Task: estimate the r2SCAN+U result for La2ScVO6 (P21/c).
Answer: elastic stiffness constant C44 90.2 GPa, elastic stiffness constant C55 83.4 GPa, elastic stiffness constant C66 94.6 GPa, elastic stiffness constant C15 -8.8 GPa, elastic stiffness constant C25 -0.4 GPa and elastic stiffness constant C35 -1.8 GPa

Task: estimate the r2SCAN+rVV10 result for CuRhTe4 (P2/m).
Answer: elastic stiffness constant C11 63.8 GPa, elastic stiffness constant C12 31.5 GPa, elastic stiffness constant C13 12.5 GPa, elastic stiffness constant C22 134 GPa, elastic stiffness constant C23 24.6 GPa and elastic stiffness constant C33 72.8 GPa

Q: What does r2SCAN+rVV10 give for Sb2TeS2 (C2/m)?
A: The elastic stiffness constant C44 is -0.4 GPa, the elastic stiffness constant C55 is 5.0 GPa, the elastic stiffness constant C66 is 12.3 GPa, the elastic stiffness constant C15 is -0.1 GPa, the elastic stiffness constant C25 is 0.7 GPa and the elastic stiffness constant C35 is -1.2 GPa.

Task: estimate the r²SCAN result for ordered TaW0.25Mo0.75 (Pmmm).
Answer: elastic stiffness constant C44 107 GPa, elastic stiffness constant C55 62.2 GPa and elastic stiffness constant C66 61.5 GPa

Q: What does r²SCAN give for Ca2RhCuIn (Imm2)?
A: The elastic stiffness constant C44 is 20.7 GPa, the elastic stiffness constant C55 is 34.5 GPa and the elastic stiffness constant C66 is 26.6 GPa.

Task: estimate the r²SCAN result for Nb2PdSi2 (C2/m).
Answer: elastic stiffness constant C11 276 GPa, elastic stiffness constant C12 169 GPa, elastic stiffness constant C13 129 GPa, elastic stiffness constant C22 272 GPa, elastic stiffness constant C23 160 GPa and elastic stiffness constant C33 334 GPa

Q: What does r²SCAN give for La6RuIrPt2 (R3)?
A: The elastic stiffness constant C15 is -1.2 GPa.

Q: What does r2SCAN+U give for LaNiF5 (C2/c)?
A: The elastic stiffness constant C44 is 28.4 GPa, the elastic stiffness constant C55 is 54.9 GPa, the elastic stiffness constant C66 is 13.2 GPa, the elastic stiffness constant C15 is 55.2 GPa, the elastic stiffness constant C25 is -22.4 GPa and the elastic stiffness constant C35 is -19.5 GPa.

Task: estimate the r2SCAN+rVV10 result for Ag2HgSI2 (Cmc2_1).
Answer: elastic stiffness constant C44 2.4 GPa, elastic stiffness constant C55 6.5 GPa and elastic stiffness constant C66 6.1 GPa

Task: estimate the r²SCAN result for ScHf3Mn8 (Cm).
Answer: elastic stiffness constant C46 -6.8 GPa

Task: estimate the r²SCAN result for SrIr2InSn (P4/nmm).
Answer: elastic stiffness constant C11 158 GPa, elastic stiffness constant C12 70.1 GPa, elastic stiffness constant C13 97.7 GPa, elastic stiffness constant C33 169 GPa, elastic stiffness constant C44 34.5 GPa and elastic stiffness constant C66 43.5 GPa

Task: estimate the r2SCAN+rVV10 result for (NH4)2Nd2(CO3)(C2O4)3·2H2O (P-1).
Answer: elastic stiffness constant C11 51.7 GPa, elastic stiffness constant C12 23.1 GPa, elastic stiffness constant C13 21.2 GPa, elastic stiffness constant C22 54.7 GPa, elastic stiffness constant C23 48.8 GPa and elastic stiffness constant C33 88.6 GPa

Task: estimate the r²SCAN result for WO3 (P6_3/mcm).
Answer: elastic stiffness constant C11 222 GPa, elastic stiffness constant C12 104 GPa, elastic stiffness constant C13 48.9 GPa, elastic stiffness constant C33 492 GPa and elastic stiffness constant C44 60.4 GPa

Task: estimate the r2SCAN+rVV10 result for C18H38Cl4CrO4Zn2 (P-1).
Answer: elastic stiffness constant C11 22.8 GPa, elastic stiffness constant C12 10.0 GPa, elastic stiffness constant C13 6.7 GPa, elastic stiffness constant C22 22.9 GPa, elastic stiffness constant C23 6.8 GPa and elastic stiffness constant C33 23.7 GPa

Q: What does r²SCAN give for Ti5Pt2C3 (R-3m)?
A: The elastic stiffness constant C11 is 335 GPa, the elastic stiffness constant C12 is 157 GPa, the elastic stiffness constant C13 is 144 GPa, the elastic stiffness constant C33 is 398 GPa, the elastic stiffness constant C44 is 73.1 GPa and the elastic stiffness constant C14 is 2.1 GPa.

Q: What does r²SCAN give for Pt2Cu3Au3 (Immm)?
A: The elastic stiffness constant C11 is 196 GPa, the elastic stiffness constant C12 is 167 GPa, the elastic stiffness constant C13 is 166 GPa, the elastic stiffness constant C22 is 235 GPa, the elastic stiffness constant C23 is 151 GPa and the elastic stiffness constant C33 is 216 GPa.